Computed values

a ZnAu₃Mg₂(001) slab (space group P4/mmm, tetragonal) (outermost layer a half layer of Zn, subsurface Au) was studied in r²SCAN, where its surface energy equals 1.14 J/m².
a CuTiSi₂(112) slab (space group P4/nmm, tetragonal) (outermost layer Si, subsurface Ti) was studied in r²SCAN, where its outer atoms move out from slab middle (Si) equals 0.02 Å.
The (11-1) surface of SrMoSiO5 (space group C2/c) (ending in O over Mo, from the bulk band edges) was studied in r2SCAN+U, where its electron affinity equals 2.86 eV.
The (001) surface of SrSb2 (space group P21/m) (ending in Sb over Sr) was studied in r2SCAN+rVV10, where its surface energy equals 0.68 J/m².